First-principles data

Q: What does r²SCAN give for La2Ni4CuAs3 in P-4m2?
A: The absorption of a small sphere in water (400 to 700 nm) is 18 μm²/μm³ and the absorption of a small sphere in water (700 to 1350 nm) is 6.8 μm²/μm³.

Q: What does r²SCAN+U+rVV10 give for Rb4Mn3Cl10 in I4/mmm?
A: The calculated band gap is 4.65 eV.